[harmonic transition-state theory on r²SCAN+rVV10//rev-vdW-DF2] the reaction Ti(N(CH3)2)3(NH2)(Cp)* → Ti(N(CH3)2)3(Cp)* + NH2* on N/Ti-terminated TiN(100) (remark: the same calculation in rev-vdW-DF2 missed its lab check on barriers): log10 of the forward rate constant in s⁻¹ (200 °C) = 8.1, log10 of the forward rate constant in s⁻¹ (300 °C) = 9.8, log10 of the forward rate constant in s⁻¹ (400 °C) = 11.1, log10 of the backward rate constant in s⁻¹ (300 °C, per site at unit coverages) = 10.3
[HSE06 on r²SCAN geometries] a-In–Ga–Zn–O with cation ratio In:Ga:Zn = 1:3:2, In atom (neighbours O at 2.04, 2.11, 2.11, 2.18 and 2.20 Å; nearest metal Zn at 2.97 Å; 4.32 Å from the defect) at an O vacancy (charge +1; the missing O was bonded to 1 In, 1 Ga and 2 Zn; nearest metals Ga at 1.6 Å, Zn at 1.9 Å, Zn at 2.3 Å, In at 2.7 Å and Ga at 3.5 Å) (remark: a learned potential made the glass; this form is never the stable one in HSE06): net s spin on the atom (in its PAW sphere) = 0.002 electrons, net p spin on the atom (in its PAW sphere) = 0.002 electrons, net d spin on the atom (in its PAW sphere) = 0.001 electrons